## Sb2Se2Te in Pnma
r2SCAN+rVV10 results
crystal density: 5.97 g/cm^3
signed distance to the hull of all other phases (positive above): 25 meV per atom
cohesive energy of the solid: 2.90 eV atom⁻¹

## pyrochlore Bi2O7Pt2
DFT-r2SCAN results
crystal density: 10.78 g/cm^3
signed distance to the hull of all other phases (positive above): 10 meV per atom
cohesive energy of the solid: 4.21 eV atom⁻¹

## BO2Tl in R-3
DFT-r2SCAN results
crystal density: 6.20 g/cm^3
signed distance to the hull of all other phases (positive above): 30 meV per atom
cohesive energy of the solid: 5.43 eV atom⁻¹

## Nd16O25 in R3
DFT-r2SCAN results
crystal density: 6.46 g/cm^3
signed distance to the hull of all other phases (positive above): 44 meV per atom

## CoSbSe in Pmn21
r2SCAN+D3 results
crystal density: 7.88 g/cm^3
signed distance to the hull of all other phases (positive above): -62 meV per atom
density of states at the Fermi level: 0.10 per eV per atom
lab value: CoSbSe (marcasite type, Pnnm): density = 7.68 g/cm³ (298 K, X-ray density)

## Sr2CuO2I2 in P4/mnc
r2SCAN+U+rVV10 results
crystal density: 5.12 g/cm^3
signed distance to the hull of all other phases (positive above): 12 meV per atom

## Al7Ge13Si4Te8 in P3m1
optB86b-vdW results
crystal density: 4.24 g/cm^3
signed distance to the hull of all other phases (positive above): 95 meV per atom
density of states at the Fermi level: 0.09 per eV per atom

## In2N2Zr3 in R-3m, ISPIN = 1
DFT-r2SCAN results
crystal density: 7.45 g/cm^3
cohesive energy of the solid: 5.66 eV atom⁻¹
density of states at the Fermi level: 0.677 per eV per atom

## Al8Re9Si10 in Pmm2
DFT-r2SCAN results
crystal density: 9.95 g/cm^3
signed distance to the hull of all other phases (positive above): 21 meV per atom
cohesive energy of the solid: 5.79 eV atom⁻¹
density of states at the Fermi level: 0.15 per eV per atom

## NiRb2Se2 in Immm
DFT-r2SCAN results
crystal density: 4.58 g/cm^3
signed distance to the hull of all other phases (positive above): 14 meV per atom
cohesive energy of the solid: 3.18 eV atom⁻¹

## BiO6Sb3 in Pnma
DFT-r2SCAN results
crystal density: 6.20 g/cm^3
signed distance to the hull of all other phases (positive above): 17 meV per atom
cohesive energy of the solid: 4.07 eV atom⁻¹

## FePTh in P63/mmc
DFT-r2SCAN results
crystal density: 9.36 g/cm^3
signed distance to the hull of all other phases (positive above): 268 meV per atom
cohesive energy of the solid: 5.55 eV atom⁻¹
density of states at the Fermi level: 0.79 per eV per atom

## SrB3O5F in P21
DFT-r2SCAN results
crystal density: 4.05 g/cm^3
signed distance to the hull of all other phases (positive above): 4 meV per atom
cohesive energy of the solid: 6.52 eV atom⁻¹

## O9Si4Sr in C2
DFT-r2SCAN results
crystal density: 2.86 g/cm^3
cohesive energy of the solid: 6.36 eV atom⁻¹

## elpasolite Cs2F6LaNa
DFT-r2SCAN results
crystal density: 4.55 g/cm^3
signed distance to the hull of all other phases (positive above): 21 meV per atom
cohesive energy of the solid: 4.70 eV atom⁻¹

## Mg2SeS in R-3m
DFT-r2SCAN results
crystal density: 3.50 g/cm^3
signed distance to the hull of all other phases (positive above): 20 meV per atom
cohesive energy of the solid: 3.78 eV atom⁻¹

## H4Rb2Zn in Pnma
DFT-r2SCAN results
crystal density: 3.09 g/cm^3
signed distance to the hull of all other phases (positive above): -45 meV per atom
cohesive energy of the solid: 2.08 eV atom⁻¹

## TaPd12Al3 in P4/mmm
DFT-r2SCAN results
crystal density: 10.86 g/cm^3
signed distance to the hull of all other phases (positive above): 22 meV per atom
cohesive energy of the solid: 4.85 eV atom⁻¹
density of states at the Fermi level: 0.46 per eV per atom

## Ni7Si16 in Fm-3m, ISPIN = 1
DFT-r2SCAN results
crystal density: 4.67 g/cm^3
cohesive energy of the solid: 4.92 eV atom⁻¹
density of states at the Fermi level: 0.281 per eV per atom

## Hf2NPb2 in P-3m1
DFT-r2SCAN results
crystal density: 12.05 g/cm^3
signed distance to the hull of all other phases (positive above): 58 meV per atom
cohesive energy of the solid: 5.40 eV atom⁻¹
density of states at the Fermi level: 0.27 per eV per atom

## Li2N3SiY in C2/m
DFT-r2SCAN results
crystal density: 3.39 g/cm^3
cohesive energy of the solid: 4.95 eV atom⁻¹

## Ge3Nd5Ru in Pnma, ISPIN = 1
DFT-r2SCAN results
crystal density: 7.37 g/cm^3
density of states at the Fermi level: 0.32 per eV per atom

## MgNbOsIr in F-43m
DFT-r2SCAN results
crystal density: 13.52 g/cm^3
signed distance to the hull of all other phases (positive above): -16 meV per atom
cohesive energy of the solid: 6.29 eV atom⁻¹
density of states at the Fermi level: 0.02 per eV per atom

## Hf3Hg2B4 in P-3m1
DFT-r2SCAN results
crystal density: 13.23 g/cm^3
signed distance to the hull of all other phases (positive above): 8 meV per atom
cohesive energy of the solid: 5.71 eV atom⁻¹
density of states at the Fermi level: 0.17 per eV per atom